{"compound": "cinnabar-type mercuric selenide", "system": "at a pressure of 0.5 GPa", "method": "PET-MAD-S 1.6+D3(BJ) (machine-learned potential)", "min. optical phonon freq. at Γ (imag. as negative) [cm-1]": 32.77}
{"compound": "RbBrI6", "space_group": "R-3m, no. 166", "method": "PBEsol", "min. optical phonon freq. at Γ (imag. as negative) [cm-1]": -35.67, "onset energy of strong light absorption (abs. coeff. 10/μm) [eV]": 1.419, "n(193 nm)": 2.221, "extinction coefficient k at 193 nm": 0.977}
{"compound": "Na3TaSeTe3", "space_group": "R3m, no. 160", "method": "PBEsol", "min. optical phonon freq. at Γ (imag. as negative) [cm-1]": 55.09}
{"compound": "C7H12Cl6N6O6", "space_group": "C2, no. 5", "method": "PET-OMat-S+D3(BJ) (machine-learned potential)", "min. optical phonon freq. at Γ (imag. as negative) [cm-1]": 54.58}
{"compound": "strontium iron oxide (SrFe7O12)", "space_group": "Im-3, no. 204", "method": "MACE-MPA-0 (machine-learned potential)", "min. optical phonon freq. at Γ (imag. as negative) [cm-1]": -95.56}
{"compound": "nickel chromium fluoride (NiCrF5)", "space_group": "C2/c, no. 15", "method": "MACE-MPA-0 (machine-learned potential)", "min. optical phonon freq. at Γ (imag. as negative) [cm-1]": 17.51}
{"compound": "MoCr4In intermetallic", "space_group": "F-43m, no. 216", "method": "PET-OMat-S (machine-learned potential)", "min. optical phonon freq. at Γ (imag. as negative) [cm-1]": 166.0}
{"compound": "Sn4C2AsSe", "space_group": "P-6m2, no. 187", "method": "MACE-MPA-0 (machine-learned potential)", "min. optical phonon freq. at Γ (imag. as negative) [cm-1]": 42.71}
{"compound": "IrAsTe", "space_group": "Pmn21", "method": "PBEsol", "min. optical phonon freq. at Γ (imag. as negative) [cm-1]": 95.27}
{"compound": "Au6Si", "space_group": "P4/mmm", "method": "AM05", "min. optical phonon freq. at Γ (imag. as negative) [cm-1]": 54.12}
{"compound": "Ba4Pd intermetallic", "space_group": "Pm-3m, no. 221", "method": "PBEsol", "min. optical phonon freq. at Γ (imag. as negative) [cm-1]": 41.42}
{"compound": "titanium aluminum ruthenium nitride (Ti2AlRuN4)", "space_group": "P-6m2, no. 187", "method": "HSE06", "min. optical phonon freq. at Γ (imag. as negative) [cm-1]": -342.6}